Crystal; Space group; Method; Theoretical electronic band gap [eV]; lab value
ordered Ge0.2Si0.8; I4_1/a; HSE06; 1.11; Ge0.2Si0.8 (alloy, amorphous): optical gap 1.62 eV (film, hydrogenated (a-Si1-xGex:H), glow discharge)